Compound  Case  Theory  Remark  Cross section at the 1st of 5 maxima in the O K-edge NEXAFS spectrum [Mb]  O K-edge absorption cross section at the 2nd of 5 peaks [Mb]  σ_abs at the 3rd of 5 O K-edge peaks [Mb]  O K-edge XAS peak cross-section (peak 4 of 5) [Mb]  O K-edge XAS peak cross-section (peak 5 of 5) [Mb]
a-InGaZnO4 (cooling rate 3 K/ps)  O atom (neighbours Zn at 1.89 Å (which has 4 O), In at 2.04 Å (6 O), In at 2.04 Å (5 O)), non-defective cell, melt-quench realization 1, spectrum broadened by 1 eV, photon energies calibrated using the experimental ZnO peak  LAK with a full core hole on r²SCAN geometries  not checked against measurements; a learned potential made the glass  0.78  0.84  0.69  0.34  0.34